[PET-MAD-S 1.6 (machine-learned potential)] monoclinic Sc4AsSb2Bi (space group P2/m): Hill shear modulus = 40.50 GPa, E_Hill = 101.5 GPa, ν_VRH = 0.252, longitudinal wave velocity of the polycrystalline aggregate = 4.525 km/s, vt (polycrystal) = 2.605 km/s, Debye characteristic temperature from elastic data = 296.1 K
[MACE-MPA-0 (machine-learned potential)] orthorhombic Hf-Ti-Pt compound HfTi2Pt (space group Ama2): Hill shear modulus = 51.55 GPa, E_Hill = 139.9 GPa, ν_VRH = 0.357, longitudinal wave velocity of the polycrystalline aggregate = 4.525 km/s, vt (polycrystal) = 2.134 km/s, Debye characteristic temperature from elastic data = 276.9 K
[PBEsol] trigonal barium tin vanadium oxide BaSnV2O8 (space group P-3m1): Hill shear modulus = 25.84 GPa, E_Hill = 69.20 GPa, c11 = 132.1 GPa, c12 = 68.05 GPa, c13 = 40.84 GPa
[PET-MAD-S 1.6 (machine-learned potential)] PtAgF6 (space group R-3): Hill shear modulus = 4.31 GPa, E_Hill = 12.39 GPa, c11 = 46.42 GPa, c12 = 23.36 GPa, c13 = 27.65 GPa, c33 = 51.77 GPa
[PET-OMat-S (machine-learned potential)] Co3GeTe4 (space group I-42m): Hill shear modulus = 13.17 GPa, E_Hill = 34.81 GPa, c11 = 42.80 GPa, c12 = 26.16 GPa, c13 = 26.51 GPa, c33 = 48.89 GPa
[PET-OMat-S (machine-learned potential)] rhombohedral cadmium mercury zinc sulfide Cd3HgZn3S7 (space group R3m): Hill shear modulus = 22.12 GPa, E_Hill = 58.80 GPa, c11 = 88.60 GPa, c12 = 39.59 GPa, c13 = 38.03 GPa, c33 = 108.6 GPa
[GFN1-xTB (tight binding)] SC16 GaAs (space group Pa-3): Hill shear modulus = 33.36 GPa, E_Hill = 82.97 GPa, c11 = 100.5 GPa, c12 = 30.69 GPa, c44 = 32.38 GPa, ν_VRH = 0.244 [experimental value: GaAs (F-43m): Young's modulus = 118 GPa, Poisson's ratio = 0.24; GaAs (phase not stated): shear modulus = 46.6 GPa (isotropic average)]
[PET-MAD-S 1.6+D3(BJ) (machine-learned potential)] tetragonal Ga7NP6 (space group I-4m2): Hill shear modulus = 56.39 GPa, E_Hill = 140.7 GPa, c11 = 180.6 GPa, c12 = 32.77 GPa, c13 = 67.12 GPa, c33 = 139.3 GPa
[SevenNet-l3i5 (machine-learned potential)] trigonal barium iridium lead oxide BaIrPbO6 (space group P312): Hill shear modulus = 28.42 GPa, E_Hill = 74.91 GPa, c11 = 134.5 GPa, c12 = 75.05 GPa, c13 = 43.16 GPa, c33 = 72.81 GPa
[PET-OMat-S (machine-learned potential)] monoclinic tantalum titanium vanadium carbide Ta2TiVC3 (space group Cm): Hill shear modulus = 150.2 GPa, E_Hill = 368.0 GPa, ν_VRH = 0.225, longitudinal wave velocity of the polycrystalline aggregate = 6.514 km/s, vt (polycrystal) = 3.881 km/s, Debye characteristic temperature from elastic data = 561.6 K
[MACE-MPA-0 (machine-learned potential)] tetragonal Sc-Zr-Pt compound Sc3ZrPt2 (space group P4/mmm): Hill shear modulus = 37.63 GPa, E_Hill = 100.1 GPa, c11 = 144.8 GPa, c12 = 76.22 GPa, c13 = 83.60 GPa, c33 = 112.3 GPa
[PET-OMat-S (machine-learned potential)] monoclinic titanium iron boride TiFeB2 (space group P2_1/c): Hill shear modulus = 159.1 GPa, E_Hill = 380.1 GPa, ν_VRH = 0.195, longitudinal wave velocity of the polycrystalline aggregate = 8.629 km/s, vt (polycrystal) = 5.313 km/s, Debye characteristic temperature from elastic data = 831.9 K